DFT results

Ti6GaBSb (P-6), +1% uniaxial strain along [0001], other dimensions held; MACE-MPA-0 (machine-learned potential); energy relative to the unstrained cell: 0.885 meV/atom; uniaxial stress, positive in tension: 1.744 GPa
Cd₅MgS₃Te₃ (Pm, No. 6), (001) plane strained biaxially by +3.6%, remaining dimensions unchanged; PBE (remark: doubtful); energy relative to the unstrained cell: 21.23 meV/atom
Cd4Se3Te (P3m1), +3% uniaxial strain along [0001], other dimensions held; PBEsol; energy relative to the unstrained cell: 6.099 meV/atom; uniaxial stress, positive in tension: 2.180 GPa
ordered Ge₀.₅Si₂Sn₀.₅C₂ (R3m, No. 160), (0001) plane strained biaxially by +1.6%, remaining dimensions unchanged; SevenNet-0 (machine-learned potential); energy relative to the unstrained cell: 7.399 meV/atom; mean in-plane stress, positive in tension: 5.438 GPa
CuNaS (P4/nmm, No. 129), +3% (001) biaxial strain; PET-MAD-S 1.6 (machine-learned potential); energy relative to the unstrained cell: 8.596 meV/atom; mean in-plane stress, positive in tension: 2.569 GPa
K₂O₆TaV (Amm2, No. 38), (001) plane strained biaxially by -2.25%, remaining dimensions unchanged; PET-OMAD-S (machine-learned potential); energy relative to the unstrained cell: 14.54 meV/atom; mean in-plane stress, positive in tension: -8.987 GPa
ordered Hf₀.₂₅Ti₀.₇₅O₂ (Cm, No. 8), -2% (100) biaxial strain; PET-OMAD-S (machine-learned potential) (remark: doubtful); energy relative to the unstrained cell: 6.545 meV/atom; mean in-plane stress, positive in tension: -4.203 GPa
zinc-blende GaAs (F-43m), +1.6% uniaxial strain along [110]; PBE+D3(BJ); energy relative to the unstrained cell: 1.933 meV/atom; uniaxial stress, positive in tension: 1.662 GPa
AgAu₂ (Cmcm, No. 63), (001) plane strained biaxially by +1%, remaining dimensions unchanged; EAM (force field); energy relative to the unstrained cell: 3.063 meV/atom; mean in-plane stress, positive in tension: 2.834 GPa
MoN₃W₂ (Amm2, No. 38), +2% (001) biaxial strain; r2SCAN (remark: doubtful); energy relative to the unstrained cell: 19.43 meV/atom
GeSi3 (Fmm2), +1% biaxial strain in the (100) plane; LDA; energy relative to the unstrained cell: 2.325 meV/atom; mean in-plane stress, positive in tension: 1.740 GPa
AlAs₂Ga₂P (Cm, No. 8), -2% (001) biaxial strain; PET-OMAD-S (machine-learned potential); energy relative to the unstrained cell: 6.994 meV/atom; mean in-plane stress, positive in tension: -2.596 GPa
HfZr3Se8 (C2/m), -1.2% uniaxial strain along [100]; r2SCAN; energy relative to the unstrained cell: 0.806 meV/atom; uniaxial stress, positive in tension: -0.779 GPa
ScAlN2 (P4/mmm), -1% biaxial strain in the (001) plane; PBE; energy relative to the unstrained cell: 2.875 meV/atom; mean in-plane stress, positive in tension: -4.473 GPa
I₂Mn, 2D sheet, uniaxial strain of -2% parallel to the shortest primitive vector; SevenNet-l3i5 (machine-learned potential); energy relative to the unstrained cell: 0.991 meV/atom; uniaxial stress, positive in tension: -0.318 N/m
MgO₂Pb, 2D sheet, isotropic in-plane strain of +3%; PBEsol; energy relative to the unstrained cell: 17.83 meV/atom; mean in-plane stress, positive in tension: 2.405 N/m
BiS₃Sb₃Te₃, 2D sheet, isotropic in-plane strain of +1.5%; PET-OMat-S+D3(BJ) (machine-learned potential); energy relative to the unstrained cell: 2.838 meV/atom; mean in-plane stress, positive in tension: 1.008 N/m
ordered Na₀.₈Li₀.₂F (I4/mmm, No. 139), +2% (001) biaxial strain; PBE; energy relative to the unstrained cell: 2.821 meV/atom; mean in-plane stress, positive in tension: 1.758 GPa
wurtzite InN (P63mc), +3% biaxial strain in the (0001) plane; PBE0 (remark: doubtful: it includes the strain energy of another functional's geometry); energy relative to the unstrained cell: 19.17 meV/atom
Co₄MnNi₃ (P4̄m2, No. 115), (100) plane strained biaxially by +3%, remaining dimensions unchanged; MEAM (force field); energy relative to the unstrained cell: 24.16 meV/atom; mean in-plane stress, positive in tension: 10.76 GPa
MoTaW₆ (P2/m, No. 10), +2% (001) biaxial strain; PET-OMAD-S (machine-learned potential); energy relative to the unstrained cell: 16.12 meV/atom; mean in-plane stress, positive in tension: 8.057 GPa
C49 Si₂Ti, -1% strain applied along the [010] axis; MACE-MPA-0 (machine-learned potential); energy relative to the unstrained cell: 0.857 meV/atom; uniaxial stress, positive in tension: -1.933 GPa
SnGeO4 (Cmmm), +2% uniaxial strain along [001]; PBE; energy relative to the unstrained cell: 3.920 meV/atom; uniaxial stress, positive in tension: 5.644 GPa
In2GaN2As (P3m1), +1% uniaxial strain along [0001]; PET-OMAD-S (machine-learned potential); energy relative to the unstrained cell: 0.699 meV/atom; uniaxial stress, positive in tension: 1.256 GPa